When Hg3GeTe2F6 (space group C2/m) is calculated with r²SCAN+rVV10, the number of electrons in occupied 5d states per Hg atom is 9.9, the band center ε_5d − E_VBM of occupied Hg states is -5.54 eV, the number of electrons in occupied 4s states per Ge atom is 0.5, the band center ε_4s − E_VBM of occupied Ge states is -7.90 eV, the number of electrons in occupied 4p states per Ge atom is 0.7 and the band center ε_4p − E_VBM of occupied Ge states is -5.00 eV.